Calculated properties

Q: What does DFT-PBEsol give for P21/c Hf0.5Zr0.5O2 co-doped with 3.12% La on the cation sublattice and 1.56% F on the anion sublattice (0 GPa, Zr16Hf15LaO63F quasirandom supercell, single configuration) (remark: not checked against measurements)?
A: The shortest axis of the pseudocubic unit cell is 5.137 Å, the middle pseudocubic lattice parameter is 5.210 Å and the longest pseudocubic lattice constant is 5.299 Å.

Task: estimate the HSE06-D3(BJ)//r²SCAN+rVV10 result for the etch step *HfF5 + *O + HF(g) + H2O(g) → *HfF5-F + *O-H + H2O(g) (HF splitting its H-F bond over HfF5 and O, with H2O as the proton's relay) on fluorinated monoclinic HfO2(-111), with 18.3 F per nm² (1.31 nm² cell) (remark: not checked against measurements; a barrierless path may exist; a higher saddle may lie on the way; other bonds change too; the saddle covers only a later part of the step; the saddle may be that of another motion; the surface is metastable, as it has a lower form).
Answer: energy barrier from the start of the reaction path 1.39 eV, transition-state energy vs. reactants at infinite separation -0.48 eV and overall activation barrier including product desorption (maximum energy increase from any state to a subsequent one) 2.14 eV

Q: What does r²SCAN+rVV10 give for a single Cu adatom on Ru(0001) with Al in a quarter of its top layer (remark: not checked against measurements; the slab's magnetism may be an artefact; the added element's arrangement is assumed)?
A: The lowest-barrier direction's hop activation energy is 0.314 eV.

Task: estimate the r²SCAN+rVV10 result for barium-doped HfO2 in the polar Pca2_1 phase, Ba on 3.12% of cation sites with compensating V_O on 1.56% of O sites (zero external stress, single Hf31BaO63 SQS cell, concerted ferroelectric switching by O migration across the cation layers via Pbcm).
Answer: average displacement of the anions with respect to the cations 0.669 Å and effective anion charge averaged over the switching path -2.05 e

Q: What does r²SCAN+rVV10 give for the reaction Ca(CH3)* + F* + Al(CH3)3(g) → Ca(CH3)2* + AlF(CH3)2(g) at a top Ca atom (originally bonded to 7 F) on (111) CaF2 (1.52 nm^2 surface supercell) (remark: not checked against measurements)?
A: The reaction energy for uptake of the ligand is 1.06 eV.

Task: estimate the B3LYP-D4/C-PCM with no outer waters result for the [TaF(OH)5]⁻ anion in water (octahedral, spin multiplicity 1).
Answer: maximum harmonic vibrational wavenumber 3830 cm-1

Task: estimate the HSE06 + Boltzmann transport with a constant mean free path result for LaRh3 (P63/mmc) (r2SCAN structure) (remark: not checked against measurements).
Answer: relative resistivity change in a transverse magnetic field (orbital effect, averaged over three axes, B times mean free path of 100 T nm) 4.7 %, relative resistivity change in a transverse magnetic field (orbital effect, averaged over three axes, B times mean free path of 1000 T nm) 78 %, orbital Δρ∥/ρ0 averaged over three axes at Bℓ = 100 T·nm 1.7 % and orbital Δρ∥/ρ0 averaged over three axes at Bℓ = 1000 T·nm 18 %

Q: What does rev-vdW-DF2 give for substitutional Hf on one Si site 1.9 Å below the Si-terminated PtSi(011) surface (cell edges b₀ < a₀ < c₀)?
A: The signed vertical distance of Hf above the clean slab's top atoms is -1.97 Å, the off-center displacement of Hf is 0.47 Å, the distance from the hafnium atom to its nearest platinum neighbor is 2.61 Å, the distance from the hafnium atom to its nearest silicon neighbor is 2.89 Å, the Bader net atomic charge Q(Hf) is 1.71 e and the largest shift in a host atom's position is 0.89 Å.

Q: What does RPBE//r²SCAN+rVV10 give for the etch step (*N)2(*NH)SnF + HF(g) → (*N)2SnF2···*NH2 (HF adding across the Sn-N back bond (to *NH); Sn in place of the reacting Si atom) on β-Si3N4(0001) with 6.0 NH2 and 6.0 NH per nm² (1.50 nm² cell) (remark: r2SCAN+rVV10 missed its lab check on barriers; the saddle may be that of another motion)?
A: The barrier height ΔE‡ above the adsorbed pre-reaction complex is 0.81 eV, the relative TS energy (separated reactants = 0) is 0.36 eV and the reverse barrier height is 0.97 eV.

Q: What does optB88-vdW//rev-vdW-DF2 give for HCOOH/Ir(111) (remark: the same calculation in rev-vdW-DF2 missed its lab check on binding energies)?
A: The ΔG_ads (harmonic approximation, 200 °C, 10 Pa) is 0.47 eV, the ΔG_ads (harmonic approximation, 300 °C, 10 Pa) is 0.71 eV and the ΔG_ads (harmonic approximation, 400 °C, 10 Pa) is 0.96 eV.

Q: What does HISS give for a N_O center in monoclinic InGaZnO4 (#10) (ordered cations, at the O site with nearest neighbours 2 Ga + 2 Zn (d_avg = 1.99 Å), spin moment 2 μB in the +3 charge state and 1 μB in the +2 charge state) (remark: one charge is never the lowest (negative U); the spin is unsure; an unsure charge correction; this method missed its lab check)?
A: The (3+/2+) defect level above the top of the valence band is 1.57 eV and the (3+/2+) defect level below the bottom of the conduction band is 2.47 eV.

Q: What does rev-vdW-DF2 give for a single magnesium atom substituted into the platinum lattice 4.6 Å beneath the (111) face?
A: The signed vertical distance of Mg above the clean slab's top atoms is -4.57 Å, the off-center displacement of Mg is 0.01 Å, the distance from the magnesium atom to its nearest platinum neighbor is 2.75 Å, the Bader net atomic charge Q(Mg) is 1.57 e and the largest shift in a host atom's position is 0.04 Å.

Task: estimate the DFT (r2SCAN) result for cobalt at the coincidence-lattice interface of rhodium (111) with the nitrogen-terminated (111) face of TiN (areal solute density 1/1.00 nm⁻², commensurate 16:13 surface cells, θ = 13.9°, ε(TiN) = -0.4%, -0.4%) (remark: this method missed its lab check; an idealized interface, with no sites tried inside the TiN; the host has moments that may be an artifact).
Answer: Rice-Wang strengthening energy per solute atom (positive = strengthening, negative = embrittling), solute remaining on the Rh surface 0.17 eV and change in work of separation per area for cleavage that leaves the solute on rhodium 0.03 J m-2

Q: What does DFT (r2SCAN) give for a Zn atom (bonded to 4 O; 3.90 Å from the defect) at an O vacancy (charge 0; the missing O was bonded to 4 Zn; nearest metals Zn at 1.7 Å, Zn at 1.8 Å, Zn at 2.0 Å, Zn at 2.1 Å and Zn at 2.8 Å) in amorphous mixed oxide of indium, gallium and zinc in the atomic proportions 1:1:4 (remark: such values missed their lab check; a learned potential made the glass; the sign means little, as η is near 1)?
A: The zinc-67 quadrupolar coupling C_Q is 13.9 MHz and the ηQ is 0.94.

Task: estimate the transition-state theory on ωB97M-V//PBE0-D3(BJ) result for the gas-phase reaction SnMe(NMe2)3 + HF → SnMeF(NMe2)2 + HNMe2 (remark: not checked against measurements; the reactants first form a complex; the barrier from the reactants' complex may be much higher; at the collision or kT/h limit).
Answer: log10 k_eff (s⁻¹) per molecule at 100 Pa co-reactant pressure and 400 °C 6.9

Q: What does hybrid DFT (HSE06) give for a Ba_Sc center in monoclinic ordered Sc0.125Al0.875N (#8) (alloy with ordered site occupancies) (remark: a further charge may be stable; not checked against measurements)?
A: The minimum stable charge q_min is -1 e.